r2SCAN predicts that Y4Ni3In16 (P4/mmm) has a colour CIELAB (L*) of 84, a colour CIELAB (a*) of -1, a colour CIELAB (b*) of 1 and a colour CIELAB (C*) of 1.
r²SCAN+rVV10 shifted to the HSE06 gap gives C6H4O2N2 (P-1) a refractive index at long wavelengths of 1.96, an electronic permittivity of 3.82, a refractive index at 589 nm of 2.13, a birefringence at long wavelengths of 0.776, a birefringence at 589 nm of 1.078 and an onset of direct absorption at 1 per μm of 2.77 eV.